First-principles data

F on O's site in amorphous InGaZnO4, at an O site originally bonded to Ga at 1.84 Å, Ga at 1.88 Å, Zn at 2.03 Å / HISS (remark: a learned potential made the glass; not checked against measurements; one site in one model; includes a lasting rearrangement of the glass) / Fermi level, counted upwards from the conduction band minimum, at which the ion takes two electrons and parts into a neutral O vacancy and a distant ion (charge +1): 0.07 eV